Calculated properties

With HSE06, we obtain for Sr4Po3S (space group Pm-3m) a calculated band gap Eg of 2.4 eV.

Calculations on Cs2WO2S2 (space group C2/c) (-2.25% biaxial strain in the (001) plane) with r2SCAN (remark: without LO-TO splitting) yield a maximum zone-center phonon frequency (no LO-TO splitting) of 905 cm-1.

With r2SCAN, we obtain for Pd2AuGaSn (space group P3m1) a calculated density of 10.80 g/cm^3, an avg. NN distance rNN of 2.618 Å, a cell length a of 4.412 Å, a cell parameter along the c axis of 5.457 Å and an average Ga-site bond length (8 nearest neighbors) of 2.833 Å.

Calculations on hafnium triselenide (HfSe3) (space group #11) (+0.75% uniaxial strain along [010]) with rVV10 (remark: doubtful: the smearing may have much effect on the result; without LO-TO splitting) yield a maximum zone-center phonon frequency (no LO-TO splitting) of 260 cm-1. Experimentally, unstrained HfSe3 (type B, P21/m) has a highest zone-centre phonon of 296 cm⁻¹ (Ag diatomic stretching mode, Raman scattering).

Calculations on ZnAlSbTe (space group #160) with PBEsol yield an electron effective mass m* of 0.11 mₑ.

Calculations on Au4Ag2ZnCd (space group #139) (+2% uniaxial strain along [110]) with LDA (VWN) yield a density of states N(E) averaged over approximately EF ± 0.2 eV of 0.298 states/eV per atom.

With r2SCAN+D4, we obtain for In2P2S2Te3Se3 (space group #1) a calculated band gap Eg of 1.2 eV.

With DD-r2SCANH, we obtain for YCd2AsO6 (space group #146) (on the lattice of YCd2SbO6) a calculated Eg (direct) of 3.849 eV.

With r2SCAN, we obtain for Ca2CuPt3 (space group #166) a vt (polycrystal) of 2.218 km s⁻¹ and a θD from elastic constants of 281.9 K.

With r2SCAN, we obtain for SrGaB2O6 (space group #148) (+0.5% biaxial strain in the (0001) plane) a calculated band gap Eg of 0.0 eV.

Calculations on In2STe2 (space group Cc) with LDA (remark: doubtful: it includes the strain energy of another functional's geometry) yield a formation energy per atom of -0.3 eV/atom.

Calculations on 1T-vanadium(IV) selenide (+1.6% biaxial strain in the (0001) plane, other dimensions held) with rVV10 yield a magnetic moment per atom of 0.3 μB per atom.

Calculations on Y2AgO2 (space group #139) with MACE-MPA-0 (machine-learned potential) yield a Hill-averaged shear modulus GH of 32.23 GPa, an E_VRH of 84.33 GPa, a second-order elastic constant C11 of 127.0 GPa, a second-order elastic constant C12 of 55.57 GPa, a second-order elastic constant C13 of 49.41 GPa and a second-order elastic constant C33 of 101.4 GPa.

With r2SCAN, we obtain for Cs3PS3 (space group #160) (-0.75% uniaxial strain along [1-100]) a cell length a of 10.84 Å, a cell parameter along the c axis of 7.031 Å, a calculated density of 3.644 g/cm^3, an avg. NN distance rNN of 2.695 Å, a shortest Cs–X distance (X in the first shell) of 3.459 Å and a maximum first-shell Cs–neighbour separation r_max of 4.389 Å.

Calculations on Hf3PbO8 (space group #71) (-1% biaxial strain in the (001) plane) with PBEsol yield a total energy per atom referenced to zero strain of 4.148 meV per atom and a mean in-plane normal stress in the tension-positive convention of -5.272 GPa.

With PBEsol, we obtain for CdZn4S3Se2 (space group #160) (on the lattice of MgZn4S3Se2) (remark: doubtful) a low-frequency dielectric constant of 10.